BeS<sub>2</sub>Zn [P-4m2]
functional: PET-OMat-S (machine-learned potential)
remark: without LO-TO splitting
top zone-centre optical mode: 551 cm⁻¹

I<sub>4</sub>In<sub>2</sub>Sr [C2/m], -2.4% equibiaxial strain in (010)
functional: r²SCAN+rVV10
frequency of the lowest Γ-point optical mode (negative values denote imaginary frequencies): 24.83 cm⁻¹

B<sub>2</sub>PSb [R3m]
functional: BEEF-vdW
remark: without LO-TO splitting
top zone-centre optical mode: 766 cm⁻¹

AuHfNbTi [P4mm]
functional: SevenNet-l3i5 (machine-learned potential)
remark: doubtful: it relaxed to a cell whose proportions differ from the given one's by over 8%
elastic modulus C<sub>44</sub>: 42.09 GPa
Poisson's ratio (Hill): 0.418
polycrystalline longitudinal sound velocity: 3.888 km/s
polycrystalline transverse sound velocity: 1.456 km/s
Debye temperature Θ<sub>D</sub> from the average sound velocity: 184.8 K